[PBEsol on r²SCAN+rVV10 geometries] slab model of the orthorhombic Pca21 Hf0.5Zr0.5O2 (011) surface (free-standing, 8 cation layers), polar axis c, Hf and Zr in alternate planes, with 1 × (O replaced by N on the positive face and H⁺ added on the negative face) per 37 Å² cell (remark: not checked against measurements; the bare film is only metastable): ΔE_rxn per surface charge pair for bare slab + NH3 → modified slab + H2O = 0.367 eV
[PBEsol on r²SCAN+rVV10 geometries] slab model of the orthorhombic Pca21 HfO2 (101) surface (free-standing, 8 cation layers), polar axis c, with 2 H2O taken up on each face and 1 × (H⁺ taken off on the positive face and H⁺ added on the negative face) per 36 Å² cell (remark: not checked against measurements; the bare film is only metastable): energy change per cell on H2O uptake, relative to the bare film (negative if favourable) = -8.081 eV
[r²SCAN+rVV10] a free-standing (011) film of 8 cation layers cut from polar orthorhombic (Pca21) ZrO2, polar axis c, with 4 H2O taken up on each face and 1 × (H⁺ taken off on the positive face and H⁺ added on the negative face) per 38 Å² cell (remark: not checked against measurements; the bare film is only metastable): energy change per cell on H2O uptake, relative to the bare film (negative if favourable) = -11.284 eV